First-principles data

KBaSrLaTi4O12 (space group Amm2) / HSE / magnetic moment per atom 0.00 μB per atom